First-principles data

We ran r2SCAN+rVV10 on a C atom (in C2H6Al; bonded to 3 H and Al; one of 2 alike) of reacted AlMe3 (split into C2H6AlF (with F from the slab, on F) and CH3 (on Si)) on Si(100)-(2×1):F with F–Si–Si–F dimers (θ = 0.85 nm⁻²) (remark: other products may be lower) and found that its length of the shortest carbon–hydrogen bond is 1.09 Å, its longest C–H bond length is 1.10 Å, its interatomic distance between bonded C and Al atoms is 1.94 Å and its z coordinate relative to the highest non-hydrogen atom of the slab without adsorbate is 0.9 Å. We ran scalar-relativistic PBE0 on the Xe + La system (two neutral atoms in free space) (lowest-energy state found, with respect to the isolated atoms) (remark: not checked against measurements) and found that its pair interaction energy at an interatomic distance of 0.35 Å is 10739.8 eV, its pair interaction energy at an interatomic distance of 0.4 Å is 7413.0 eV, its pair interaction energy at an interatomic distance of 0.45 Å is 5295.3 eV, its pair interaction energy at an interatomic distance of 0.5 Å is 3817.1 eV, its pair interaction energy at an interatomic distance of 0.6 Å is 2090.0 eV and its pair interaction energy at an interatomic distance of 0.7 Å is 1273.1 eV. We ran RPBE on rescaled r2SCAN geometries on a free-standing 0.47 nm diameter [100] nanowire of TiSi2 [Fddd] (with a the shortest axis and c the longest, 6 atoms per repeat, as Ti2Si4, in a competing spin state with moments of up to 0.68 μB that sum to 0.81 μB) (remark: partly reconstructed from the ideal cut) and found that its energy per 6-atom cell relative to the spin state with moments of up to 1.13 μB summing to 1.59 μB is 0.077 eV. When Al migration by the vacancy mechanism in Ta2C [P-3m1] (on Ta's site, paired with a vacancy of Ta) is calculated with PBEsol on r2SCAN geometries (remark: not checked against measurements), the solute–vacancy binding energy (positive = attractive) is 0.62 eV. We ran HSE06 (relaxed in HSE06) on one added water molecule (whole or as two hydroxyls) in amorphous In-Zn oxide (In:Zn = 1:2) (at a site beside a void where it rests at charge 0 as two hydroxyls, with O bonded to In at 2.12 Å, In at 2.20 Å, and O bonded to Zn at 1.99 Å, In at 2.25 Å, In at 2.33 Å, Fermi level at the conduction band minimum, against water vapour) (remark: a learned potential made the glass; not checked against measurements, and a related check on crystals missed; without dispersion; one site in one model) and found that its charged-state formation energy (q = 0) is -0.30 eV. When a Zn atom (bonded to 3 O; to 4 O without the defect; 1.71 Å from the defect) at an O vacancy (charge 0; the missing O was bonded to 3 In and 1 Zn; nearest metals Zn at 1.7 Å, In at 1.8 Å, In at 2.2 Å, In at 2.6 Å and Zn at 3.5 Å) in amorphous In-Ga-Zn-O (In:Ga:Zn = 2:1:1) is calculated with HSE06 on r2SCAN geometries (remark: such values missed their lab check; a learned potential made the glass; the sign means little, as η is near 1), the ⁶⁷Zn quadrupole coupling constant (C_Q) is 16.4 MHz. When the gas-phase reaction Ru(C6H6)(chd) → Ru(C6H6) + chd (chd: 1,3-cyclohexadiene) is calculated with r2SCAN+rVV10//PBE0-D3(BJ) (remark: not checked against measurements), the ΔrH(298 K) is 366.0 kJ mol⁻¹. When a Cl atom (bonded to Zr; accepting an H bond from O; one of 4 alike) of intact adsorbed ZrCl4 on α-cristobalite SiO2(101) with 4.9 single silanols per nm² (coverage 0.61 per nm²) is calculated with PBEsol ΔSCF on r2SCAN+rVV10 geometries (remark: not checked against measurements), the ΔBE(Cl 2p3/2) vs. Cl bonded to Zr in ZrCl4(g) is -1.94 eV. When an O atom (bonded to 2 Ga and 1 Zn; 2.71 Å from the defect) at an O vacancy (charge 0; the missing O was bonded to 3 Ga; nearest metals Ga at 1.6 Å, Ga at 1.6 Å, Ga at 2.4 Å, Ga at 3.2 Å and Zn at 3.4 Å) in amorphous In-Ga-Zn-O (In:Ga:Zn = 1:2:1) is calculated with HSE06 on r2SCAN geometries (remark: such values missed their lab check; a learned potential made the glass), the ¹⁷O quadrupole coupling C_Q (eQV_zz/h) is 5.77 MHz. We ran r2SCAN+rVV10 on the reaction BH3(g) → BH2* + H* (dissociative adsorption) at the two atoms of one dimer (bare Ge and bare Ge) on bare Si0.5Ge0.5(001)-2×1 surface, epitaxially strained to silicon (−2.0%) (A = 2.36 nm² per surface cell) (remark: one random arrangement of the alloy) and found that its TS distance between the B and Ge atoms that become bonded is 2.02 Å, its TS distance between the H and Ge atoms that become bonded is 1.58 Å, its TS bond length of the B–H bond that is cleaved is 1.90 Å and its minimum possible magnitude of the imaginary frequency at the saddle point is 388 cm⁻¹. We ran r²SCAN on an N dangling bond (backed by two Si) near the interface of Si3N4 on the polar faces of Al0.25Ga0.75N (3.3 Å into the amorphous Si3N4 from interface 2, the N face, (000-1), of Al0.25Ga0.75N against Si3N4, total charge 0, reaction: N• + H2 → N-H + H) (remark: one path at one site in one model; the released atom ends up bonded, not free; more than one step, with one saddle converged; the reactants have a lower arrangement; not checked against measurements) and found that its ΔE‡ (forward) is 0.39 eV. We ran r2SCAN+rVV10 on monoclinic (P21/c) ZrO2 with Ta on 3.12% of the cation sites and N on 1.56% of the anion sites (stress-free, one quasi-random Zr31TaO63N cell) and found that its average Bader charge per Ta atom is 2.95 e, its average Bader charge per Zr atom is 2.68 e, its average Bader charge per O atom is -1.34 e and its average Bader charge per N atom is -1.65 e.